At the PET-OMat-S (machine-learned potential) level, RhAuMnHf (F-43m, cubic) shows a mean atomic volume of 17.0 Å3/atom.
According to PET-MAD-S 1.6 (machine-learned potential), PtGa (Pm-3m) has a mean atomic volume of 14.8 Å3/atom.